Calculated properties

## wurtzite AlN (space group P6₃mc), interstitial iron atom, charge +3, 1 unpaired electron, no free-carrier scattering, 1e20 defects/cm³, averaged over directions
r2SCAN + T-matrix and Boltzmann transport results
remark: this method missed its lab check on dopants that give free carriers; the defect's scattering is probably a little low; leaves out scattering by the defect's spin or reorientation
lattice thermal conductivity κ_L at 300 K with the defect modeled as a massless force-constant perturbation: 194 W m⁻¹ K⁻¹

## wurtzite InN (space group P6₃mc), N vacancy, charge +1, no free-carrier scattering, 1e20 defects/cm³
HSE06 (partly with r2SCAN force constants) + T-matrix and Boltzmann transport results
remark: the same calculation in r2SCAN missed its lab check on dopants that give free carriers; the defect's scattering is probably a little low; a lower structure may have been missed; this charge state may not be the stable one
phonon thermal conductivity normal to the c-axis at 300 K: 44.0 W m⁻¹ K⁻¹
c-axis lattice thermal conductivity κ_L at 300 K: 45.3 W m⁻¹ K⁻¹

## bixbyite In₂O₃, boron dopant on an oxygen site, charge +5, B relaxed off the site, like an interstitial beside a vacancy, no free-carrier scattering
PBEsol (partly with r2SCAN force constants) + T-matrix and Boltzmann transport results
remark: the same calculation in r2SCAN missed its lab check on dopants that give free carriers; the defect's scattering is probably a little low
lattice thermal conductivity at 300 K for a defect concentration of 1 × 10¹⁷ cm⁻³: 12.8 W m⁻¹ K⁻¹
phonon heat conductivity for 1 × 10¹⁸ defects per cubic centimetre at 300 K: 12.7 W m⁻¹ K⁻¹
k_L (300 K, defect conc. 1e19 cm⁻³): 11.8 W m⁻¹ K⁻¹
κ_ph (T = 300 K, N_def = 1 × 10²⁰ cm⁻³): 8.11 W m⁻¹ K⁻¹

## alpha-GaN, copper dopant on a gallium site, neutral, 2 unpaired electrons, 1e20 defects/cm³
HSE06 (partly with r2SCAN force constants) + T-matrix and Boltzmann transport results
remark: the same calculation in r2SCAN missed its lab check; leaves out scattering by the defect's spin or reorientation; rough, as its electronic state depends on the k-points
phonon thermal conductivity normal to the c-axis at 300 K: 109 W m⁻¹ K⁻¹
c-axis lattice thermal conductivity κ_L at 300 K: 107 W m⁻¹ K⁻¹

## β-Si₃N₄ (space group P6₃/m), potassium dopant on a silicon site, charge -3, K relaxed off the site, like an interstitial beside a vacancy, no free-carrier scattering, 1e20 defects/cm³, averaged over directions
r2SCAN + T-matrix and Boltzmann transport results
remark: this method missed its lab check on dopants that give free carriers; the defect's scattering is probably a little low; this method makes the pure crystal's conductivity far too high; rough, as a distortion around the defect is nearly unstable
k_L (T = 300 K, boundary scattering length 20 nm): 15.2 W m⁻¹ K⁻¹
k_L (T = 300 K, boundary scattering length 100 nm): 27.7 W m⁻¹ K⁻¹
k_L (T = 300 K, boundary scattering length 1000 nm): 48.0 W m⁻¹ K⁻¹

## zinc-blende ZnSe (space group F-43m), Sb on Zn's site, charge +1, no free-carrier scattering, 1e20 defects/cm³
r2SCAN + T-matrix and Boltzmann transport results
remark: this method missed its lab check on dopants that give free carriers; the defect's scattering is probably a little low
lattice thermal conductivity κ_L at 300 K including only the force-constant perturbation of the defect: 9.70 W m⁻¹ K⁻¹

## 4H-SiC (space group P6₃mc), palladium dopant on a silicon site, 4H polytype, hexagonal (h) Si site, charge +2, no free-carrier scattering, 1e20 defects/cm³
r2SCAN + T-matrix and Boltzmann transport results
remark: this method missed its lab check on dopants that give free carriers; the defect's scattering is probably a little low
phonon thermal conductivity normal to the c-axis at 300 K: 169 W m⁻¹ K⁻¹
c-axis lattice thermal conductivity κ_L at 300 K: 149 W m⁻¹ K⁻¹

## diamond-cubic Ge (space group Fd3̄m), niobium substitutional, charge +1, Nb relaxed off the site, like an interstitial beside a vacancy, no free-carrier scattering, 1e20 defects/cm³
PBEsol (partly with r2SCAN force constants) + T-matrix and Boltzmann transport results
remark: the same calculation in r2SCAN missed its lab check on dopants that give free carriers; rough, as its electronic state depends on the k-points; the host's gap nearly or wholly closes in this functional; rough, as an atom is too loosely held to be harmonic; the force constants are rough; sensitive to a small gap between the defect's levels
k_L (T = 300 K, boundary scattering length 20 nm): 4.23 W m⁻¹ K⁻¹
k_L (T = 300 K, boundary scattering length 100 nm): 6.42 W m⁻¹ K⁻¹
k_L (T = 300 K, boundary scattering length 1000 nm): 9.20 W m⁻¹ K⁻¹

## rutile SnO₂, manganese dopant on a tin site, neutral, 3 unpaired electrons, averaged over directions
HSE06 (partly with r2SCAN force constants) + T-matrix and Boltzmann transport results
remark: the same calculation in r2SCAN missed its lab check; leaves out scattering by the defect's spin or reorientation
lattice thermal conductivity at 300 K for a defect concentration of 1 × 10¹⁷ cm⁻³: 47.7 W m⁻¹ K⁻¹
phonon heat conductivity for 1 × 10¹⁸ defects per cubic centimetre at 300 K: 47.6 W m⁻¹ K⁻¹
k_L (300 K, defect conc. 1e19 cm⁻³): 46.9 W m⁻¹ K⁻¹
κ_ph (T = 300 K, N_def = 1 × 10²⁰ cm⁻³): 41.5 W m⁻¹ K⁻¹
phonon thermal conductivity at 300 K and a defect density of 1 × 10²¹ cm⁻³: 25.1 W m⁻¹ K⁻¹

## zinc-blende InP (space group F-43m), interstitial C, neutral, 2 unpaired electrons, 1e20 defects/cm³
PBEsol (partly with r2SCAN force constants) + T-matrix and Boltzmann transport results
remark: the same calculation in r2SCAN missed its lab check; leaves out scattering by the defect's spin or reorientation
lattice thermal conductivity κ_L at 300 K with the defect modeled as a massless force-constant perturbation: 19.4 W m⁻¹ K⁻¹

## c-BAs, interstitial titanium atom, charge +1, 3 unpaired electrons, no free-carrier scattering, 1e20 defects/cm³
r2SCAN + T-matrix and Boltzmann transport results
remark: this method missed its lab check on dopants that give free carriers; leaves out scattering by the defect's spin or reorientation
k_L (T = 300 K, boundary scattering length 20 nm): 15.2 W m⁻¹ K⁻¹
k_L (T = 300 K, boundary scattering length 100 nm): 33.7 W m⁻¹ K⁻¹
k_L (T = 300 K, boundary scattering length 1000 nm): 64.8 W m⁻¹ K⁻¹

## zinc-blende GaP, chlorine dopant on a phosphorus site, neutral, Cl relaxed off the site
r2SCAN + T-matrix and Boltzmann transport results
remark: this method missed its lab check; rough, as it's largely extrapolated to long waves; rough, as an atom is too loosely held to be harmonic
phonon thermal conductivity at 300 K and a defect density of 1 × 10²¹ cm⁻³: 8.96 W m⁻¹ K⁻¹

## ZnInGaO₄ (space group R3m), lead dopant on a zinc site, ordered model, charge +2, no free-carrier scattering, 1e20 defects/cm³, averaged over directions
r2SCAN + T-matrix and Boltzmann transport results
remark: this method missed its lab check on dopants that give free carriers; the real, disordered material conducts heat much less well
lattice thermal conductivity κ_L at 300 K in the mass-only approximation for defect scattering: 17.8 W m⁻¹ K⁻¹

## MgO (space group Fm-3m), interstitial Na, charge +1, no free-carrier scattering
r2SCAN + T-matrix and Boltzmann transport results
remark: this method missed its lab check on dopants that give free carriers; the defect's scattering is probably a little low; may not be converged in the phonon mesh
lattice thermal conductivity at 300 K for a defect concentration of 1 × 10¹⁷ cm⁻³: 53.7 W m⁻¹ K⁻¹
phonon heat conductivity for 1 × 10¹⁸ defects per cubic centimetre at 300 K: 53.1 W m⁻¹ K⁻¹
k_L (300 K, defect conc. 1e19 cm⁻³): 49.2 W m⁻¹ K⁻¹
κ_ph (T = 300 K, N_def = 1 × 10²⁰ cm⁻³): 34.6 W m⁻¹ K⁻¹
phonon thermal conductivity at 300 K and a defect density of 1 × 10²¹ cm⁻³: 15.4 W m⁻¹ K⁻¹

## c-BN, interstitial silicon atom, charge +2, no free-carrier scattering
r2SCAN + T-matrix and Boltzmann transport results
remark: this method missed its lab check on dopants that give free carriers; the defect's scattering is probably a little low
lattice thermal conductivity at 300 K for a defect concentration of 1 × 10¹⁷ cm⁻³: 809 W m⁻¹ K⁻¹
phonon heat conductivity for 1 × 10¹⁸ defects per cubic centimetre at 300 K: 764 W m⁻¹ K⁻¹
k_L (300 K, defect conc. 1e19 cm⁻³): 550 W m⁻¹ K⁻¹
κ_ph (T = 300 K, N_def = 1 × 10²⁰ cm⁻³): 219 W m⁻¹ K⁻¹

## alpha-Ga₂O₃, manganese dopant on a gallium site, charge +1, 3 unpaired electrons, no free-carrier scattering, 1e20 defects/cm³, averaged over directions
r2SCAN + T-matrix and Boltzmann transport results
remark: this method missed its lab check on dopants that give free carriers; leaves out scattering by the defect's spin or reorientation
lattice thermal conductivity κ_L at 300 K in the mass-only approximation for defect scattering: 16.3 W m⁻¹ K⁻¹

## wurtzite ZnO (space group P63mc), interstitial Ni, charge +2, 2 unpaired electrons, no free-carrier scattering, 1e20 defects/cm³, averaged over directions
HSE06 (partly with r2SCAN force constants) + T-matrix and Boltzmann transport results
remark: the same calculation in r2SCAN missed its lab check on dopants that give free carriers; the defect's scattering is probably a little low; leaves out scattering by the defect's spin or reorientation
lattice thermal conductivity κ_L at 300 K with the defect modeled as a massless force-constant perturbation: 34.3 W m⁻¹ K⁻¹

## zinc-blende ZnTe, arsenic dopant on a tellurium site, charge -1, no free-carrier scattering
r2SCAN + T-matrix and Boltzmann transport results
remark: this method missed its lab check on dopants that give free carriers; the defect's scattering is probably a little low
lattice thermal conductivity at 300 K for a defect concentration of 1 × 10¹⁷ cm⁻³: 18.1 W m⁻¹ K⁻¹
phonon heat conductivity for 1 × 10¹⁸ defects per cubic centimetre at 300 K: 18.1 W m⁻¹ K⁻¹
k_L (300 K, defect conc. 1e19 cm⁻³): 17.9 W m⁻¹ K⁻¹
κ_ph (T = 300 K, N_def = 1 × 10²⁰ cm⁻³): 16.3 W m⁻¹ K⁻¹
phonon thermal conductivity at 300 K and a defect density of 1 × 10²¹ cm⁻³: 10.3 W m⁻¹ K⁻¹

## zinc-blende AlP (space group F4̄3m), interstitial fluorine atom, charge -1, no free-carrier scattering
HSE06 (partly with r2SCAN force constants) + T-matrix and Boltzmann transport results
remark: the same calculation in r2SCAN missed its lab check on dopants that give free carriers; the defect's scattering is probably a little low; rough, as an atom is too loosely held to be harmonic
lattice thermal conductivity at 300 K for a defect concentration of 1 × 10¹⁷ cm⁻³: 105 W m⁻¹ K⁻¹
phonon heat conductivity for 1 × 10¹⁸ defects per cubic centimetre at 300 K: 102 W m⁻¹ K⁻¹
k_L (300 K, defect conc. 1e19 cm⁻³): 84.9 W m⁻¹ K⁻¹
κ_ph (T = 300 K, N_def = 1 × 10²⁰ cm⁻³): 43.1 W m⁻¹ K⁻¹
phonon thermal conductivity at 300 K and a defect density of 1 × 10²¹ cm⁻³: 15.1 W m⁻¹ K⁻¹